At the HSE06 level, a Si dangling bond (backed by three O) near the interface of SiO2 on Si(001) under 1.5% biaxial compression (3.3 Å into the amorphous SiO2 from interface 2, Fermi level at the VBM of Si, against H2 molecules) (remark: one site in one model; not checked against measurements) shows a formation energy from the H-passivated site (charge +1) of 1.98 eV, a formation energy from the H-passivated site (charge 0) of 1.97 eV and a formation energy from the H-passivated site (charge -1) of 3.36 eV.